Simulation summary

According to PBE+D3(BJ), ordered W0.75Mo0.25S2 in Imm2 (-1.5% strain applied along the [100] axis) has an atomic volume of 17.2 Å³/atom.
At the MACE-MPA-0 (machine-learned potential) level, ordered Sn0.5Si0.5O2 in F222 (biaxial ε_∥ = -2%, (001) plane) shows an atomic volume of 17.5 Å³/atom.
According to DFT (PBE), Pb3Nb2O8 in C2 (remark: doubtful) has an electron effective mass of 1.10 m0.
According to vdW-DF-cx, YPb3 in Pm-3m has a bulk modulus B of 55 GPa.